First-principles data

the reaction NbH3Cp2(g) + Si2Cl6(g) + 5/2 H2(g) → NbSi2(s) + 2 CpH(g) + 6 HCl(g) was studied in optB88-vdW//rev-vdW-DF2 (remark: this method missed its lab check, putting depositions too far uphill), where its ZPE-uncorrected reaction energy (electronic energies only) equals 4.47 eV, its Δ<sub>r</sub>G at 200 °C, p<sub>i</sub> = 1 bar for every gas equals 1.94 eV, its Δ<sub>r</sub>G at 300 °C, p<sub>i</sub> = 1 bar for every gas equals 1.40 eV and its Δ<sub>r</sub>G at 400 °C, p<sub>i</sub> = 1 bar for every gas equals 0.88 eV. Within r²SCAN with HSE06 band edges, the Y<sub>Si</sub> defect in β-Si<sub>3</sub>N<sub>4</sub> (remark: this method missed its lab check on levels) is found to have a zero-phonon line (ZPL) for electron capture at q = 0 of 4.65 eV, an E<sub>rel</sub> (e⁻ capture at q = 0) of 1.78 eV and a photoluminescence linewidth at 300 K for recombination of a conduction-band electron with the defect in charge state 0 of 0.87 eV. Within r²SCAN + Boltzmann transport with a constant mean free path, Re7B3 (P63mc) (r2SCAN structure) (remark: this method missed its lab check; the bands' parts of the mean Hall coefficient nearly cancel, so unequal scattering could change even its sign) is found to have a Hall carrier concentration n<sub>H</sub> at 295 K (from the magnitude of the mean R<sub>H</sub>) of 10.3 ×10²² cm⁻³ and a μ<sub>H</sub>/λ at 295 K (mean free path λ in nm) of 0.382 cm²/Vs. Within LAK on r²SCAN geometries, an O atom (bonded to 2 In and 2 Zn; 3.72 Å from the defect) at interstitial H (charge -1; as a hydroxyl; nearest metals Zn at 2.6 Å, In at 2.6 Å, In at 2.7 Å, Ga at 2.8 Å and Ga at 3.1 Å) in amorphous In-Ga-Zn oxide (In:Ga:Zn = 4:2:3) (remark: such values missed their lab check; a learned potential made the glass; it may ionize in a larger cell; metals trap two of the electrons, and in HSE06 such forms are almost never as stable as charge +1; the sign means little, as η is near 1) is found to have a ¹⁷O QCC (C_Q) of 2.36 MHz. A free-standing (100) nanofilm (thickness 3.08 nm) of Ir (Fm-3m, no. 225) (16 monolayers) was studied in r2SCAN (remark: this method missed its lab check on elements' work functions), where its WF equals 5.65 eV. Within transition-state theory on PBEsol with r²SCAN+rVV10's prefactor, a single Mo adatom on one layer of pseudomorphic Au on Ru(0001) (remark: not checked against measurements; the added element's arrangement is assumed; only a scale, as the barrier is under 3 kT) is found to have a jump rate per path along the easiest diffusion direction at 25 °C of 2.7e+11 s⁻¹, a jump rate per path along the easiest diffusion direction at 100 °C of 3.7e+11 s⁻¹, a jump rate per path along the easiest diffusion direction at 250 °C of 5.3e+11 s⁻¹ and a jump rate per path along the easiest diffusion direction at 400 °C of 6.4e+11 s⁻¹. Within ωB97X-D3(BJ), gaseous AlH(SMe) (name: hydrido(methanethiolato)aluminium) is found to have a vibrational zero-point energy of 1.233 eV and a largest harmonic wavenumber of 3180 1/cm. The Sc<sub>i</sub> defect in Si (charge state 0, total spin 3/2, approximate point group Td (-43m)) was studied in PBEsol on HSE06 geometries (remark: the ground state is unsure; sensitive to the k-mesh), where its sum of Sc atomic spin populations equals 0.47 electrons and its sum of Si atomic spin populations equals 2.53 electrons.